DFT results

cubic La2O3(110) covered by AlGaAs2(112) [zincblende (110)] by r2SCAN+rVV10 → work of separation 1.62 J/m², shortest distance across 1.76 Å, interface dipole 3.24 eV
TiTeS bilayer by r2SCAN+rVV10 (remark: this method failed a lab check: work of separation) → work of separation 0.314 J/m²
F-43m InAs(100) on P63/mmc YCuO2(11-22) by r2SCAN+rVV10 → work of separation 0.91 J/m², shortest distance across 2.21 Å, interface dipole 0.97 eV
GeSe(100) covered by V2AlC(0001) by r2SCAN+rVV10 (remark: this method failed a lab check: work of separation) → work of separation 2.90 J/m²
TiS3(001) covered by FeP2(010) by r2SCAN+rVV10 → work of separation 0.27 J/m², shortest distance across 2.18 Å, interface dipole 0.19 eV
InP(100) covered by LaCuO2(01-12) by r2SCAN+rVV10 → work of separation 0.90 J/m², shortest distance across 2.20 Å, interface dipole -1.22 eV
Rh(001)/LaAlO3(10−10) interface by r2SCAN+rVV10 (remark: this method failed a lab check: a work of adhesion's change between two substrates) → work of separation 1.52 J/m², work of adhesion (at most twice the metal's surface energy) 1.52 J/m², contact angle 120 degrees
ZnAl2Se4(100) covered by fcc Co(100) by r2SCAN+rVV10 (remark: this method failed a lab check: work of separation) → work of separation 1.24 J/m²